DFT results

optB88-vdW//rev-vdW-DF2 gives CH3OH* dissociation to CH3O* and H* on Rh(211) with 1.7 preadsorbed methylcyclopentadienyl groups per nm² (supercell area of 1.78 nm²) (remark: the same calculation in rev-vdW-DF2 missed its lab check on clean surfaces' barriers; the layer has a lower arrangement that the search missed) an activation energy from the adsorbed reactant of 0.64 eV and a reverse activation energy relative to the separately adsorbed products of 1.12 eV.